DFT results

Compound  Symmetry  System  Method  Result
Cs2HgSnSe4  I-42m  -  r2SCAN+rVV10  shear modulus 12 GPa; Young's modulus 31 GPa
Mn3Pt  P63/mmc  (10-10) surface  r2SCAN  work function 4.26 eV
Al₅Ti(011)  P2/m  -  r2SCAN  work function 4.26 eV
SnTi₃Zr₂Ra₆O₁₈  P3̄m1  start: r²SCAN, carriers: holes  G0W0@r2SCAN, with spin-orbit coupling where it matters, averaged at 300 K, over all directions  mean hole mass by G0W0 1.05 mₑ
Be₂Ni  Fd3̄m  -  r2SCAN  energy of formation -0.30 eV/atom
PtPdP₄  P2₁/c  -  r2SCAN  net moment 0.00 μB/atom
Sc2Al4C5  R-3m  -  r2SCAN  density 3.27 g/cm³; energy above competing phases 201 meV/atom; cohesive energy 5.80 eV/atom; states at Fermi level 0.55 per eV per atom
Na₄PoO₅  P1̄  -  r2SCAN  bulk modulus 61 GPa